DFT results

Within r²SCAN, K3NaO9Os2 [P6_3/mmc] is found to have a normalized volume derivative of the magnetic moment, (V/M)(dM/dV) of 0.29 and a K of 48.8 GPa.
ScNbCo2 [P4/mmm] was studied in r²SCAN, where its normalized volume derivative of the magnetic moment, (V/M)(dM/dV) equals 1.16 and its K equals 139 GPa.
Within r²SCAN, NbFe4Co [F-43m] is found to have a normalized volume derivative of the magnetic moment, (V/M)(dM/dV) of 1.25 and a K of 165 GPa.
Within r²SCAN, Ba3Mg2Sr [P4mm] is found to have a normalized volume derivative of the magnetic moment, (V/M)(dM/dV) of 0.53 and a K of 13.1 GPa.
Within r²SCAN, Al4Ir2Mn [R-3m] is found to have a normalized volume derivative of the magnetic moment, (V/M)(dM/dV) of 0.73 and a K of 168 GPa.
VSb4O12 [P1] was studied in r²SCAN+U, where its normalized volume derivative of the magnetic moment, (V/M)(dM/dV) equals 0.38 and its K equals 120 GPa.
Within r²SCAN, MnPdSb2Ti2 [R3m] is found to have a normalized volume derivative of the magnetic moment, (V/M)(dM/dV) of 2.76 and a K of 99.9 GPa.
CoDy2Ge2 [C2/m] was studied in r²SCAN (remark: 4f moments left out), where its normalized volume derivative of the magnetic moment, (V/M)(dM/dV) equals 1.48 and its K equals 96.5 GPa.
Within r²SCAN, CoMn2N8Sr8 [C2/m] is found to have a normalized volume derivative of the magnetic moment, (V/M)(dM/dV) of 0.47 and a K of 65.8 GPa.
Al2CePt [Cmcm] was studied in r²SCAN, where its normalized volume derivative of the magnetic moment, (V/M)(dM/dV) equals 0.99 and its K equals 78.9 GPa.
Within r²SCAN, Fe3Ga4Sc2 [Fmmm] is found to have a normalized volume derivative of the magnetic moment, (V/M)(dM/dV) of 0.87 and a K of 105 GPa.
Co4TaZn [F-43m] was studied in r²SCAN, where its normalized volume derivative of the magnetic moment, (V/M)(dM/dV) equals 1.54 and its K equals 196 GPa.
Within r²SCAN, C2La2Mn [C2/m] is found to have a normalized volume derivative of the magnetic moment, (V/M)(dM/dV) of 4.48 and a K of 77.1 GPa.
NiO6PtSr2 [Cm] was studied in r²SCAN+U, where its normalized volume derivative of the magnetic moment, (V/M)(dM/dV) equals 0.38 and its K equals 145 GPa.
Within r²SCAN, CrNTi [P4/nmm] is found to have a normalized volume derivative of the magnetic moment, (V/M)(dM/dV) of 2.94 and a K of 187 GPa.
Within r²SCAN, ZnMnSnSe4 [Imma] is found to have a normalized volume derivative of the magnetic moment, (V/M)(dM/dV) of 0.17 and a K of 62.3 GPa.